With r²SCAN+rVV10, we obtain for CaO(100) grown on Si(100) a W$_{sep}$ of 1.01 J/m^2, a shortest distance across the interface of 1.73 angstrom and an interface dipole (ID) of -3.35 eV.
With r²SCAN+rVV10 with HSE06 band edges, we obtain for monolayer ZrSe$_{2}$ stacked on monolayer MoSeS (remark: this method failed a lab check: barrier for holes) a valence band step from ZrSe$_{2}$ to MoSeS of -0.316 eV.
Calculations on Ga$_{2}$AsSb(001) covered by Pd$_{2}$Si with r²SCAN yield an energy per unit interface area of 0.726 J/m^2.
Calculations on NaF(100) on CuGaS$_{2}$(101) with r²SCAN+rVV10 with HSE06 band edges yield a valence band step from CuGaS$_{2}$ to NaF of -3.47 eV and a conduction band step from CuGaS$_{2}$ to NaF of 3.18 eV.
With r²SCAN+rVV10, we obtain for P63/mmc Ti(10-10) on P42/mnm ZnSb2O6(101) a shortest distance across the interface of 1.84 angstrom and an interface dipole (ID) of -1.54 eV.
With r²SCAN, we obtain for tetragonal intermetallic Ru$_{3}$ZnGaAl in P4mm, No. 99 a calculated band gap E$_{g}$ of 0.00 eV.
Calculations on Co(10$\bar{1}$0)/MoTe$_{2}$ monolayer with r²SCAN+rVV10 with HSE06 band edges (remark: this method failed a lab check: a barrier's change between two contacts, against spectra) yield an electron Schottky barrier of 0.587 eV and a hole Schottky barrier of 0.789 eV.
Calculations on Ir(001)/ZrO$_{2}$($\bar{1}$11) (baddeleyite structure) with r²SCAN+rVV10 with HSE06 band edges yield an electron Schottky barrier of 2.20 eV.
With r²SCAN with HSE06 band edges, we obtain for AlGaAs$_{2}$(110) covered by Re (remark: this method failed a lab check: a barrier's change between two contacts on one III–V crystal; this method failed a lab check: a barrier's change between two nitrides or other such compounds on Si or Ge) an electron Schottky barrier of 0.606 eV and a hole Schottky barrier of 1.13 eV.
Calculations on Pt$_{2}$B(0001)/Si(100), coincidence cell 4 with r²SCAN+rVV10 with HSE06 band edges (remark: this method failed a lab check: a barrier's change between two metals on one substrate) yield an electron Schottky barrier of 0.707 eV and a hole Schottky barrier of 0.409 eV.
Calculations on In0.375Ga0.625As/In0.1875Al0.25Ga0.5625P on In0.125Al0.875As(001) with HSE06 + SOC yield a conduction band step from In$_{0.375}$Ga$_{0.625}$As to In$_{0.1875}$Al$_{0.25}$Ga$_{0.5625}$P of 0.454 eV, a valence band step from In$_{0.1875}$Al$_{0.25}$Ga$_{0.5625}$P to In$_{0.375}$Ga$_{0.625}$As of 0.511 eV, a calculated band gap E$_{g}$ of In$_{0.375}$Ga$_{0.625}$As of 0.788 eV and a calculated band gap E$_{g}$ of In$_{0.1875}$Al$_{0.25}$Ga$_{0.5625}$P of 1.75 eV.
With r²SCAN, we obtain for CdSe(10$\bar{1}$0) covered by Ag an energy per unit interface area of 0.387 J/m^2.